Simulation summary

Q: What does r²SCAN+rVV10 give for a surface Mo atom (bonded to 10 Mo, and to C and Si of the adsorbate; 0.2 Å above the adsorbate-free surface's top heavy atom) beside reacted SiMe2(NMe2)2 (split into C5H15N2Si (on Mo) and CH3 (on Mo)) on adsorbate-free Mo (110) facet (areal coverage of 0.89 per square nanometer) (remark: other products may be lower)?
A: The shortest Mo–Mo bond length is 2.71 Å, the largest bond length d(Mo–Mo) is 3.21 Å, the Mo(surface)-C(adsorbate) bond distance is 2.36 Å and the Mo(surface)-Si(adsorbate) bond distance is 2.65 Å.